H-covered Si(001)-2×1, band of the wag of BH2 bonded to two Si (mixed with the antisymmetric Si-B stretch of BH2 bonded to two Si; bend of SiH bonded to B and two Si; one mode per cell) at the reacting site after the step BH3(g) + H* → BH2* + H2(g) (at a surface Si atom), 2.4 nm² cell by r²SCAN+rVV10 (remark: the product may have lower forms) -> harmonic wavenumber 771 cm-1, harmonic wavenumber with D in place of H 676 cm-1
polar o-Hf0.5Zr0.5O2 with 3.12% of the cations replaced by Ca and 1.56% of the O sites left vacant as compensation, in-plane lattice fixed to the polar phase's (111) plane at -3% biaxial strain, most stable orientation of this phase, one Zr16Hf15CaO63 special quasirandom structure by r2SCAN (remark: not checked against measurements) -> shortest edge of the pseudocubic cell 5.023 Å, middle edge of the pseudocubic cell 5.047 Å, longest edge of the pseudocubic cell 5.200 Å